According to PBEsol, Rh_{Si} in CoSi2 (Fm-3m) (remark: not checked against measurements) has a defect formation energy relative to the lowest-energy Rh site at the Co-rich limit where a native defect becomes spontaneous of 1.36 eV, a defect formation energy relative to the lowest-energy Rh site at the Si-rich limit where a native defect becomes spontaneous of 2.64 eV and an E_f − E_f,min for Rh sites at mid-range chemical potentials of 2.00 eV. According to r2SCAN, Rh_{Mo} in MoSi2 (I4/mmm) (remark: not checked against measurements) has a defect formation energy relative to the lowest-energy Rh site at the Mo-rich limit where a native defect becomes spontaneous of 2.04 eV, a defect formation energy relative to the lowest-energy Rh site at the Si-rich limit where a native defect becomes spontaneous of 0.00 eV and an E_f − E_f,min for Rh sites at mid-range chemical potentials of 0.00 eV. According to RPBE, Rh_{Si} in NiSi (Pnma) (remark: not checked against measurements) has a defect formation energy relative to the lowest-energy Rh site at the Ni-rich limit where a native defect becomes spontaneous of 0.96 eV, a defect formation energy relative to the lowest-energy Rh site at the Si-rich limit where a native defect becomes spontaneous of 4.70 eV and an E_f − E_f,min for Rh sites at mid-range chemical potentials of 2.83 eV. According to r2SCAN, Rh_{Ti} in TiSi2 (Fddd) (a < b < c axis setting) (remark: not checked against measurements) has a defect formation energy relative to the lowest-energy Rh site at the Ti-rich limit where a native defect becomes spontaneous of 0.51 eV, a defect formation energy relative to the lowest-energy Rh site at the Si-rich limit where a native defect becomes spontaneous of 0.00 eV and an E_f − E_f,min for Rh sites at mid-range chemical potentials of 0.00 eV.